Computed values

orthorhombic IrCoTa [Pmmm, orthorhombic], superlattice with 1/1 periodicity by PBEsol => formation energy -0.45 eV per atom